Computed values

crystal  case  theory  remark  thermochemical threshold energy at 0 K [eV]
gas-phase dissociative electron attachment e⁻ + Ru(CO)2(tBu-dad) → Ru(CO)2 + tBu-dad⁻  tBu-dad: 1,4-di-tert-butyl-1,4-diazabutadiene  PBE0-D3(BJ)//ωB97X-D3(BJ)  not checked against measurements; a ground state's spin is unsure  2.67
gas-phase ion-pair formation e⁻ + In(NMe2)2 → In(NMe2)⁻ + NMe2⁺ (rearranged) + e⁻  -  B2GP-PLYP-D3(BJ)//ωB97X-D3(BJ)  not checked against measurements  6.22
gas-phase dissociative ionization e⁻ + Ti(tBu)(OMe)3 → Ti(tBu)(OMe)2 + OCH3⁺ (rearranged) + 2 e⁻  -  B2GP-PLYP-D3(BJ)//ωB97X-D3(BJ)  not checked against measurements  11.87
the gas-phase dissociative ionization e⁻ + Mo(CO)(PMe3) → Mo(CO)⁺ + PMe3 + 2 e⁻  -  CCSD(T)//ωB97X-D3(BJ)  not checked against measurements; a large triples correction  8.02
gas-phase dissociative ionization e⁻ + PdF(hfac) → Pd(hfac)⁺ + F + 2 e⁻  hfac: hexafluoroacetylacetonato  PBE0-D3(BJ)//ωB97X-D3(BJ)  not checked against measurements  11.82
gas-phase dissociative electron attachment e⁻ + AlMe2(NEt2) → AlMe(NEt2) + CH3⁻  -  CCSD(T)//ωB97X-D3(BJ)  not checked against measurements  3.52
the gas-phase dissociative ionization e⁻ + Cu(MeCp)2 → Cu(MeCp) + MeCp⁺ + 2 e⁻  -  B2GP-PLYP-D3(BJ)//ωB97X-D3(BJ)  not checked against measurements; a ground state's spin is unsure  9.58
gas-phase dissociative ionization e⁻ + SiH3(SMe) → SiH3 + SMe⁺ (rearranged) + 2 e⁻  -  r2SCAN-D4//ωB97X-D3(BJ)  not checked against measurements  11.37
gas-phase dissociative ionization e⁻ + VCl3(NEt2) → VCl3 + NEt2⁺ (rearranged) + 2 e⁻  -  PBE0-D3(BJ)//ωB97X-D3(BJ)  not checked against measurements  7.84
gas-phase dissociative electron attachment e⁻ + AsCl2(OiPr) → AsCl(OiPr)⁻ + Cl  -  r2SCAN-D4//ωB97X-D3(BJ)  not checked against measurements  2.18
gas-phase dissociative electron attachment e⁻ + Zr(NHMe)(NMe2)3 → Zr(NMe2)3 + NHMe⁻  -  B2GP-PLYP-D3(BJ)//ωB97X-D3(BJ)  not checked against measurements  3.68
gas-phase dissociative electron attachment e⁻ + Fe(dmbd)(CO)3 → Fe(dmbd)(CO)2⁻ + CO  dmbd: 2,3-dimethylbutadiene  r2SCAN-D4//ωB97X-D3(BJ)  not checked against measurements; the double hybrid and the other functionals disagree  0.36
gas-phase dissociative electron attachment e⁻ + Pt(MeCp)HMe2 → Pt(MeCp)HMe + CH3⁻  -  ωB97M-V//ωB97X-D3(BJ)  not checked against measurements  2.27
the gas-phase dissociative ionization e⁻ + Co(CO)2(NO)(SMe2) → Co(CO)2(SMe2) + NO⁺ + 2 e⁻  -  PBE0-D3(BJ)//ωB97X-D3(BJ)  not checked against measurements  11.45
gas-phase dissociative ionization e⁻ + SeCl(OSiMe3) → Se(OSiMe3)⁺ + Cl + 2 e⁻  -  r2SCAN-D4//ωB97X-D3(BJ)  not checked against measurements  10.61
gas-phase dissociative ionization e⁻ + SeMe(NEt2) → SeMe + NEt2⁺ (rearranged) + 2 e⁻  -  ωB97M-V//ωB97X-D3(BJ)  not checked against measurements  7.04
gas-phase dissociative ionization e⁻ + Ti(NH2)(NMe2) → Ti(NH2) + NMe2⁺ (rearranged) + 2 e⁻  -  ωB97M-V//ωB97X-D3(BJ)  not checked against measurements; a structure keeps a stray imaginary mode  9.22
gas-phase dissociative ionization e⁻ + Zr(NMe2)3(O2CH) → Zr(NMe2)2(O2CH) + NMe2⁺ (rearranged) + 2 e⁻  -  r2SCAN-D4//ωB97X-D3(BJ)  not checked against measurements  9.56
gas-phase ion-pair formation e⁻ + BMe2(NC4H8) → BMe2⁻ + NC4H8⁺ (rearranged) + e⁻  ligand: pyrrolidino  ωB97M-V//ωB97X-D3(BJ)  not checked against measurements  10.49
formation of Cl⁻ and neutral WOCl<sub>3</sub>(thf) by DEA to WOCl<sub>4</sub>(thf) in the gas phase  thf: tetrahydrofuran  ωB97M-V//ωB97X-D3(BJ)  not checked against measurements  -1.16
Cr(CO)<sub>4</sub>(OH<sub>2</sub>)⁻ + CO channel of dissociative attachment to Cr(CO)<sub>5</sub>(OH<sub>2</sub>) in the gas phase  -  PBE0-D3(BJ)//ωB97X-D3(BJ)  not checked against measurements  0.21
e⁻ + Ru(allyl)Br(CO) → RuBr(CO) + allyl⁺ + 2 e⁻ (gas-phase DI)  -  CCSD(T)//ωB97X-D3(BJ)  not checked against measurements; some of this molecule's thresholds have a large triples correction; a ground state's spin is unsure  11.59
gas-phase dissociative ionization e⁻ + PhNMe2 → Ph + NMe2⁺ (rearranged) + 2 e⁻  parent molecule: N,N-dimethylaniline  CCSD(T)//ωB97X-D3(BJ)  -  9.74
gas-phase dissociative electron attachment e⁻ + SbMe2(OiPr) → SbMe2⁻ + OiPr  -  B2GP-PLYP-D3(BJ)//ωB97X-D3(BJ)  not checked against measurements  2.28
the gas-phase ion-pair formation e⁻ + ScCp2(SiH3) → ScCp(SiH3)⁺ + Cp⁻ + e⁻  -  r2SCAN-D4//ωB97X-D3(BJ)  not checked against measurements  8.63
gas-phase dissociative ionization e⁻ + CoCp(CO)(CNMe) → Co(CO)(CNMe) + Cp⁺ + 2 e⁻  CNMe: methyl isocyanide  r2SCAN-D4//ωB97X-D3(BJ)  not checked against measurements  11.72
the gas-phase ion-pair formation e⁻ + CoCp(CO)(NMe3) → Co(CO)(NMe3)⁺ + Cp⁻ + e⁻  -  PBE0-D3(BJ)//ωB97X-D3(BJ)  not checked against measurements; the double hybrid and the other functionals disagree; a ground state's spin is unsure  6.71
the gas-phase dissociative ionization e⁻ + SbCl2(NiPr2) → SbCl(NiPr2)⁺ + Cl + 2 e⁻  -  r2SCAN-D4//ωB97X-D3(BJ)  not checked against measurements  10.06
gas-phase dissociative ionization e⁻ + Pt(OH)(Me-amd) → Pt(Me-amd)⁺ + OH + 2 e⁻  Me-amd: N,N'-dimethylacetamidinato  B2GP-PLYP-D3(BJ)//ωB97X-D3(BJ)  not checked against measurements  10.35
gas-phase dissociative ionization e⁻ + Hf(GeH3)(NMe2)3 → Hf(GeH3)(NMe2)2 + NMe2⁺ (rearranged) + 2 e⁻  -  B2GP-PLYP-D3(BJ)//ωB97X-D3(BJ)  not checked against measurements  10.25
the gas-phase dissociative electron attachment e⁻ + BCl2(acac) → BCl2⁻ + acac  acac: acetylacetonato  CCSD(T)//ωB97X-D3(BJ)  not checked against measurements  4.31
gas-phase dissociative ionization e⁻ + HfF3(NMe2) → HfF3 + NMe2⁺ (rearranged) + 2 e⁻  -  PBE0-D3(BJ)//ωB97X-D3(BJ)  not checked against measurements  9.86